rev-vdW-DF2 run on WSSe bilayer, AbA AbA stacked, layers Se-W-S (lower) and S-W-Se (upper) counted from the bottom, compressive normal stress of 8 GPa across the layers, letters run bottom to top, capital letters denote anions (remark: not checked against measurements; sensitive to the choice of valence shells) finished: relative enthalpy ΔH with respect to AbA BcB stacking = 339.83 meV per unit cell, van der Waals gap (distance between facing atomic planes) = 3.108 Å
RPBE//rev-vdW-DF2 run on reaction Ti(CH3)2Cp2(g) + 1/3 Si3H8(g) → TiSi(s) + 16/7 CpH(g) + 4/3 H2(g) + 4/7 CH4(g) (remark: this method missed its lab check, putting depositions too far uphill) finished: electronic contribution to the reaction energy = -0.02 eV, ΔG at 200 °C with each gas at 1 bar = -1.92 eV, ΔG at 300 °C with each gas at 1 bar = -2.28 eV, ΔG at 400 °C with each gas at 1 bar = -2.63 eV
HSE06 run on m-ZrO₂, N_O-Ti_Zr, charge 0, spin 1/2, on the O site with 3 Zr at a mean 2.09 Å, about C1 symmetry, nucleus: Ti with 6 O at 1.86 to 2.35 Å and 1 N at 1.96 Å, part of the defect, 1.96 Å from the atom with the most spin (remark: not checked against measurements; this charge is never the stable one) finished: CQ(⁴⁷Ti) = -31.0 MHz, asymmetry parameter η = 0.66
r2SCAN ΔSCF on r2SCAN+rVV10 geometries run on bare, unpassivated (110) In₀.₅Ga₀.₅As, surface In atom (bonded to 3 As, and to Br of the adsorbate; 0.3 Å below the adsorbate-free surface's top heavy atom) beside reacted HBr (split into Br (on In) and H (on As)), coverage 0.69 × 10¹⁴ cm⁻² (remark: its lab check passed, but had no case like this; the alloy is an ordered stand-in; other products may be lower) finished: EB(In 3d5/2) − EB(substrate In 3d5/2) = -0.18 eV, In 3d5/2 initial-state shift vs. the substrate line = -0.40 eV, relaxation contribution to the In 3d5/2 chemical shift with respect to the substrate peak = 0.22 eV
ωB97M-V//ωB97X-D3(BJ) run on gas-phase oxidative-addition pathway from RhCl(CO)₂ + H₂S to RhH(SH)Cl(CO)₂ (remark: this method missed its lab check on transition metals' reaction enthalpies) finished: reaction enthalpy ΔHr (298 K) = -38.0 kJ mol⁻¹, reaction free energy ΔG at 100 °C and 1 bar = 19.4 kJ mol⁻¹, reaction free energy ΔG at 200 °C and 1 bar = 34.7 kJ mol⁻¹, reaction free energy ΔG at 300 °C and 1 bar = 49.7 kJ mol⁻¹, reaction free energy ΔG at 400 °C and 1 bar = 64.6 kJ mol⁻¹
r2SCAN-D4/SMD//B3LYP-D4 with no outer waters run on aqueous conversion of [Fe(C4H5O6)(H2O)4]⁺ (octahedral, quintet, ligand bound by 1 alcohol OH and 1 carboxyl O, protonated at alcohol O, carboxyl O and coordinated alcohol O) to [Fe(C4H5O6)(H2O)3]⁺ (octahedral, quintet, ligand bound by 1 alcohol OH and 2 carboxyl O, protonated at alcohol O, carboxyl O and coordinated alcohol O), balanced by liquid water; ligand, in any protonation state: L-tartrate (remark: not checked against measurements) finished: standard free energy change ΔG° at 25 °C = 7.6 kJ mol⁻¹
DLPNO-CCSD(T)/CBS//B3LYP-D4 plus ωB97M-V/SMD solvation run on aqueous reaction NH2OH + H16Si10 (SMILES [SiH2]1[SiH]2[SiH2][SiH]3[SiH2][SiH]1[SiH2][SiH]([SiH2]2)[SiH2]3) → H17NOSi10 (SMILES NO[Si]12[SiH2][SiH]3[SiH2][SiH]([SiH2][SiH]([SiH2]3)[SiH2]1)[SiH2]2) + H2, undissociated species, c = 1 mol/L, pure H2O as implicit solvent only (remark: checked against only a few measurements) finished: reaction Gibbs energy ΔrG at 25 °C = -29.0 kJ mol⁻¹
LAK on r2SCAN geometries run on amorphous Ga-Zn oxide (Ga:Zn = 1:5), Zn atom (bonded to 4 O at 1.94 to 2.05 Å) (the lower in coupling of 2 such), defect-free, quenched sample 6 (remark: such values missed their lab check; a learned potential made the glass) finished: ⁶⁷Zn C_Q = -19.7 MHz
r²SCAN run on amorphous In-Zn-O with In:Zn = 1:3, 16 O atoms (those within 4 Å of the defect) at an O vacancy holding one H (charge -1; as H on metal; the missing O was bonded to 3 In and 1 Zn; nearest metals In at 1.6 Å, In at 2.0 Å, Zn at 2.3 Å, In at 2.7 Å and In at 3.6 Å) (remark: not checked against measurements; a learned potential made the glass; it may ionize in a larger cell; metals trap two of the electrons, and in HSE06 such forms are almost never as stable as charge +1; without the cell's charged background, about 0.2 eV higher per unit of positive charge) finished: average initial-state O 1s core-level binding energy shift relative to the same atoms in the defect-free structure = -0.18 eV
ωB97M-V/SMD//B3LYP-D4 run on Ge-Se hydrolysis step in acidic wet etching of GeSe (modeled by the GeH₂(OH)-SeGeH₃ cluster) with aqueous H₃O⁺, microsolvated by 3 extra waters, 1 mol/L etchant, associative route (remark: this method missed its lab check; in ωB97M-V/SMD it lies below a neighboring minimum, so is no barrier from that side; probably too high, as the hydronium must stay beside the bond) finished: TS3 free energy vs. free reactants (H transfer with Ge-Se bond rupture, 25 °C) = 68.4 kJ mol⁻¹
HSE06 ΔSCF on r2SCAN+rVV10 geometries run on fluorinated hexagonal (wurtzite) ZnO(101̄0) with a surface F density of 11.9 nm⁻², O atom (bonded to C, and to Zn of the surface; accepting an H bond from O) of intact adsorbed hexafluoroacetylacetone (enol), coverage 0.75 × 10¹⁴ cm⁻² (remark: not checked against measurements; the surface is metastable, as it has a lower form; at best metastable, as a reacted form is lower; a bond of the surface opens; less sure, as electrons probably drifted into a level that the hole pulls down) finished: core-level O 1s binding-energy shift relative to O bonded to C in gaseous Hhfac = 0.61 eV
harmonic transition-state theory on optB88-vdW//rev-vdW-DF2 run on decomposition of RuO₄* to RuO₃* + O* over aluminum-terminated RuAl(100) with preadsorbed hydrogen (16.7 atoms/nm²), simulation cell of 1.07 nm² in the surface plane (remark: the same calculation in rev-vdW-DF2 missed its lab check on clean surfaces' barriers; the surface itself rearranges; the layer rearranges into a higher form than its reference, and a lower one may exist; the saddle has no imaginary mode on a rigid slab; may be too fast, as any rise to the separated fragments isn't counted) finished: log10 kf(200 °C) in s⁻¹ = 4.2, log10 kf(300 °C) in s⁻¹ = 5.8, log10 kf(400 °C) in s⁻¹ = 6.9
DD-PBE0 + transition-state theory with r2SCAN prefactors run on V_O in amorphous In-Ga-Zn-O (In:Ga:Zn = 10:1:1 at. ratio), mean value over the sites (remark: a learned potential made the glass; not checked against measurements; only 11 of 28 sites gave a value; in r2SCAN it would probably ionise first at most sites; a larger cell would probably lower r2SCAN's barrier at most sites) finished: common logarithm of the vacancy jump frequency in s⁻¹ over the lowest barrier, charge state 0, at 100 °C = -12.7, common logarithm of the vacancy jump frequency in s⁻¹ over the lowest barrier, charge state 0, at 400 °C = -0.9
r2SCAN on HSE06 geometries run on Ge, C_Ge-S_Ge, at the measured lattice, charge +1, spin 1/2, about C3v symmetry, nucleus: S with 3 Ge at 2.40 Å, part of the defect, 3.29 Å from the atom with the most spin (remark: the isotropic part lacks core polarization) finished: isotropic component of the sulfur-33 hyperfine interaction = 28.6 MHz, b(³³S) [A∥ = a + 2b] = 1.36 MHz
optB88-vdW//rev-vdW-DF2 run on Ti(CH₃)Cl₃* → Ti(CH₂)Cl₃* + H* on Si/Ti-terminated Ti₅Si₃(0001) (remark: this method puts whole depositions too far uphill; the program warned about an electronic state) finished: reaction energy at infinite separation of the adsorbed species = -1.22 eV
ωB97M-V/SMD//B3LYP-D4 run on the second transition state in the aqueous cleavage of the Sc-O bond of ScCl2(H2O)-OSc(OH)2(H2O) (a cluster model of Sc2O3) by HF2⁻, 3 further explicit waters, etchant at 1 mol/L, a path on which the metal first binds the new group; at this point: Sc-F forms finished: Sc-O Wiberg bond order (bond to the leaving group) = 0.48, intrinsic atomic orbital partial charge on the central scandium atom = 1.22 e, IAO partial charge of the leaving oxygen atom = -0.82 e, forming-bond Sc–F Wiberg index = 0.04